Simulation summary

TaW4 in R-3m, rhombohedral was studied in DFT-HSE06, where its volume equals 16 Å³ per atom.